Computed values

Formula; Space group; Method; Calculated bandgap energy [eV]
Na4PuO4(OH)3·2H2O; P-1; DFT-HSE06; 3.62
Li2YSbO; P4/mmm; DFT-r2SCAN; 0.00
SnSiO3; R-3; r²SCAN+rVV10; 1.77
KSbPo2; C2/c; DFT-HSE06; 0.90
Fe2RhPd3; Cmmm; DFT-r2SCAN; 0.00
CdZnO2; Pc; DFT-HSE06; 1.38
La3Ni2O7; Cmcm; DFT-HSE06; 0.00
FrGdTe2; R-3m; DFT-HSE06; 1.92